Computed values

cubic PtNi3Ti4Si4 [No. 215] by PBE -> electron effective mass 0.86 electron masses
Cd2Mg3ZnO6 [P1] by PBEsol -> electron effective mass 0.23 electron masses
K3AuSi3Ge [Pmn21] by PBEsol -> electron effective mass 0.63 electron masses
monoclinic Sn3SiS8 [No. 5] by PBE -> electron effective mass 0.45 electron masses
monoclinic HfGeO4 [No. 7] by mBJ -> electron effective mass 0.66 electron masses
K8SnPbI12 [P2/m] by PBE -> electron effective mass 0.80 electron masses
trigonal Li2Na2Se3S [No. 156] by PBE+D3(BJ) -> electron effective mass 0.28 electron masses
cubic SnZrBa2O6 [No. 225] by r2SCAN -> electron effective mass 0.45 electron masses
Mo2S3Se [Pm], sheet, 2 layers by r2SCAN+D3(BJ) -> electron effective mass 0.47 electron masses
hexagonal Na3I2Br [No. 187] by PBE+D3(BJ) -> electron effective mass 0.30 electron masses
BiSbTe3 [R3m], sheet, 1 layer by PBE+rVV10L -> electron effective mass 0.09 electron masses
trigonal Sn2GeSi9 [No. 157] by r2SCAN -> electron effective mass 0.29 electron masses